DFT results

Formula, System, Functional, Remark, Molecular ΔE_ads (negative for binding) [eV]
amorphous SiO₂ surface bearing 4.1 OH groups per nm², "tetrakis(dimethylamido)molybdenum adsorbed on a full inhibitor layer of (dimethylamino)trimethylsilane (bound by SiMe3(NMe2) + H* → SiC3H9* + C2H7N; 2.8 per nm²), less one molecule per cell,, 1.45 nm² supercell", r2SCAN+rVV10, not checked against measurements; one patch of a glass that a learned potential made; the slab has a lower form, -0.70
bare Ru(0001) slab, "pentakis(dimethylamido)tantalum adsorbed on a full inhibitor layer of acetylacetone (enol) (bound by Hacac → C5H7O2* + ½ H2; 2.5 per nm²), 1.57 nm² supercell", optB88-vdW//r2SCAN+rVV10, not checked against measurements, -1.30
bare W(110) slab, "tetrakis(tert-butoxo)hafnium adsorbed on a full inhibitor layer of ethanol (bound by EtOH → C2H5O* + ½ H2; 6.7 per nm²), 1.48 nm² supercell", r2SCAN+rVV10, not checked against measurements, -0.79
"OH- and NH-terminated β-Si₃N₄(0001) (6.0 OH/nm², 6.0 NH/nm²)", "dimethylbis(methylcyclopentadienyl)hafnium adsorbed, 1.50 nm² supercell", ωB97M-V//r2SCAN+rVV10, not checked against measurements; the slab has a lower form, -0.90